According to PBEsol on rescaled r2SCAN geometries, the bound vacancy–bromine pair in cubic tungsten [#223] (the lowest of the inequivalent W sites, equilibrium vacancy concentration, 1 bar each of HBr and H2, compound formation suppressed) (remark: not checked against measurements) has a log₁₀ solubility of Br (Br/host atomic ratio) at 100 °C of -71.2, a log₁₀ solubility of Br (Br/host atomic ratio) at 400 °C of -41.5 and a log₁₀ solubility of Br (Br/host atomic ratio) at 800 °C of -27.7.